Calculated properties

Calculations on Ba5Mn5O14 (P-3m1) with PBE+U yield a unit-cell parameter a of 5.814 Å and a cell length c of 12.05 Å.
Calculations on WMo<sub>3</sub>S<sub>8</sub> (Pmm2, no. 25) (biaxially strained by +2.4% in the (010) plane) with PBE+D3(BJ) yield a unit-cell parameter a of 3.225 Å, a lattice parameter b of 11.99 Å, a cell length c of 5.586 Å, a ρ<sub>calc</sub> of 5.598 g/cm3, a mean nearest-neighbour (NN) spacing of 2.416 Å and a shortest W–X distance (X in the first shell) of 2.413 Å.
Calculations on Ti<sub>3</sub>TaIrCu<sub>5</sub> (Amm2, no. 38) (under 8 GPa) with r²SCAN yield a unit-cell parameter a of 4.379 Å, a lattice parameter b of 4.374 Å, a cell length c of 13.99 Å, a ρ<sub>calc</sub> of 10.34 g/cm3, a mean nearest-neighbour (NN) spacing of 2.556 Å and a ⟨d<sub>NN</sub>⟩ (Ta site, 14-fold coordination) of 2.797 Å.
Calculations on AuGaSeTe (P3m1, no. 156) (under 2 GPa) with GGA-PBE yield a unit-cell parameter a of 4.316 Å, a cell length c of 6.922 Å, a ρ<sub>calc</sub> of 7.038 g/cm3, a mean nearest-neighbour (NN) spacing of 2.525 Å and a ⟨d<sub>NN</sub>⟩ (Ga site, 4-fold coordination) of 2.657 Å.
With GGA-PBEsol, we obtain for ZnGeSi2N4 (I-4) (P = 6 GPa) a unit-cell parameter a of 4.649 Å, a cell length c of 8.012 Å, a ρ<sub>calc</sub> of 4.799 g/cm3, a mean nearest-neighbour (NN) spacing of 1.839 Å, a shortest Ge–X distance (X in the first shell) of 2.226 Å and a longest Ge bond length in the first coordination shell of 2.226 Å.
Calculations on NaLiNb<sub>2</sub>O<sub>6</sub> (R3, no. 146) (under 3 GPa) with GGA-PBE yield a unit-cell parameter a of 5.338 Å, a cell length c of 13.88 Å, a ρ<sub>calc</sub> of 4.536 g/cm3, a mean nearest-neighbour (NN) spacing of 1.956 Å, a shortest Na–X distance (X in the first shell) of 2.281 Å and a longest Na bond length in the first coordination shell of 2.504 Å.
With GGA-PBEsol, we obtain for Y2Sc3N5 (C2/m) (+1.5% biaxial strain in the (001) plane) a unit-cell parameter a of 10.48 Å, a lattice parameter b of 4.725 Å, a cell length c of 7.348 Å, a ρ<sub>calc</sub> of 4.980 g/cm3, a mean nearest-neighbour (NN) spacing of 2.259 Å and a shortest Y–X distance (X in the first shell) of 2.309 Å.
Experiment gives unstrained SiO2 (high-temperature quartz, P6222) a = 5, c = 5.46 Å (high-temperature phase, above 573 C). Experiment gives unstrained SiO2 (β-quartz, P6222) a density of 2.53 g/cm³ (high-temperature form). Calculations on beta-quartz SiO<sub>2</sub> (uniaxial [1-100] strain of +0.75%) with GGA-PBEsol yield a unit-cell parameter a of 5.113 Å, a cell length c of 5.545 Å, a ρ<sub>calc</sub> of 2.394 g/cm3, a mean nearest-neighbour (NN) spacing of 1.618 Å, a shortest Si–X distance (X in the first shell) of 1.617 Å and a longest Si bond length in the first coordination shell of 1.618 Å.